Simulation summary

crystal, space group, case, functional, ΔE_sub [eV]
InGa3Te2Se2, No. 156, "Pb substitutional on Ga (next to 1 Ga and 3 Te), 1 of 12 replaced", PET-OMat-S+D3(BJ) (machine-learned potential), 1.14